{"formula": "MoN5Sr5", "sg": "C2/m, no. 12", "xc": "r2SCAN+rVV10", "shear modulus of elasticity [GPa]": 25, "Young's modulus (Y) [GPa]": 64}
{"formula": "wolframite-type gallium tantalate", "sg": "P2/c, no. 13", "xc": "DFT-r2SCAN", "formation energy [eV/atom]": -2.69}
{"formula": "B4MgNi3O10", "sg": "P1, no. 1", "xc": "r2SCAN+U", "mass per unit volume [g/cm^3]": 3.97, "decomposition energy (negative if stable) [meV per atom]": 4}
{"formula": "AgCd2AlS4", "sg": "I-42m", "xc": "strained cells' levels (r2SCAN, without spin-orbit coupling)", "deformation potential constant for holes [eV]": 1.2}
{"formula": "FeMg30O32Sn", "sg": "P4/mmm, no. 123", "xc": "r2SCAN+U", "formation energy [eV/atom]": -2.88}
{"formula": "BaSb2Sn", "sg": "Pnma, no. 62", "xc": "r2SCAN+rVV10, with independent particles", "film extinction coefficient at 193 nm": 1.93, "film refractive index at 193 nm": 0.83}
{"formula": "C6TiV5", "sg": "C2/m, no. 12", "xc": "DFT-r2SCAN", "Fermi-surface variation of the superconducting energy gap Δ calculated with r2SCAN [%]": 55, "clean-limit coherence length (r2SCAN) [nm]": 19, "λL (clean limit, r2SCAN) [nm]": 56, "λep⟨(ħω)²⟩ with the r²SCAN functional [meV²]": 1429, "logarithmic moment ω_log of the Eliashberg spectral function at the r2SCAN level [meV]": 30.2}
{"formula": "Ag3Pd4", "sg": "Immm, no. 71", "xc": "r2SCAN, with independent particles", "film extinction coefficient at 365 nm": 2.50, "film refractive index at 365 nm": 1.77}
{"formula": "I3La4Pb2", "sg": "P-3m1, no. 164", "xc": "anisotropic Eliashberg theory in r2SCAN", "anisotropic Eliashberg Tc (r2SCAN) [K]": 0.0}
{"formula": "Al3O2Sc9", "sg": "P-3m1, no. 164", "xc": "DFT-r2SCAN", "total magnetic moment per atom [Bohr magnetons per atom]": 0.26}
{"formula": "MnP-type rhodium monoarsenide", "xc": "DFT (LDA)", "bulk modulus [GPa]": 193}
{"formula": "Ba8O24Ta7", "sg": "P3m1, no. 156", "xc": "DFT-r2SCAN", "spin polarization of the current (negative for minority spin) [%]": 0.00, "lowest plasma frequency ωp along any direction [eV]": 0.04, "ωp (maximum over directions) [eV]": 1.37, "ρ0λ [10⁻¹⁶ Ω m²]": 108.7, "ρλ figure of merit along the optimum axis [10⁻¹⁶ Ω m²]": 72.6, "vF (rms) [10⁵ m/s]": 2.49}